Computed values

Within HSE06@PBE, the (110) facet of orthorhombic InAlGaAs3 (space group C2221, #20) (d_slab = 16.5 Å) is found to have a calculated band gap of 0.77 eV.